Computed values

the gas-phase protolysis ZnCl2 + CH3CH(CH3)OH → Zn(CH3CH(CH3)O)Cl + HCl / ωB97X-D3(BJ) / Zn-O distance (new bond in the first product) 1.77 Å / Zn-O Mayer bond order (new bond in the first product) 0.97 / Hirshfeld charge on the Zn in the first product 0.58 e / H-Cl distance (new bond in the second product) 1.28 Å / H-Cl Mayer bond order (new bond in the second product) 0.99
the product complex of the gas-phase ligand exchange Hf(CH3O)4 + Zn(C2H5)2 → Hf(C2H5)(CH3O)3 + Zn(C2H5)(CH3O), singlet / ωB97X-D3(BJ) / Zn-O distance (bond that the reaction forms) 1.94 Å / Zn-O Mayer bond order (bond that the reaction forms) 0.42